{"compound": "monoclinic platinum cobalt nickel silicide Pt₆CoNiSi₈", "space_group": "#8", "system": "+3% biaxial strain in the (001) plane, other dimensions held", "method": "PBEsol", "remark": "doubtful", "energy relative to the unstrained cell [meV/atom]": 31.93}
{"compound": "tetragonal aluminum gallium arsenide Al₂GaAs₃", "space_group": "#119", "system": "+2% biaxial strain in the (110) plane", "method": "LDA", "lattice constant a [Å]": 3.988, "lattice constant c [Å]": 17.22, "density [g/cm³]": 4.230, "mean distance to the nearest neighbour [Å]": 2.455, "shortest distance from Al to its first shell of neighbours [Å]": 2.454, "longest distance from Al to its first shell of neighbours [Å]": 2.458}